Simulation summary

At the transition-state theory on r²SCAN+rVV10 level, the reaction [C6H5N]H* + Y(MeCp)3 → [C6H5N]Y(MeCp)2* + MeCpH (Y(MeCp)3 = tris(methylcyclopentadienyl)yttrium) at a full inhibitor layer of aniline (bound by aniline + OH* → C6H6N* + H2O; 4.2 per nm²) on amorphous HfO₂ film surface with an areal OH density of 6.7/nm² (1.19 nm² cell, gas at 10 Pa) (remark: not checked against measurements; from a constrained structure, not a true saddle; one patch of a glass that a learned potential made; with estimated vibrations) shows a log10 of the prefactor of the reaction from the adsorbed state in s⁻¹ at 250 °C of 11.1 and a base-10 logarithm of the unimolecular rate constant from the adsorbed state in s⁻¹ at 250 °C of -24.3.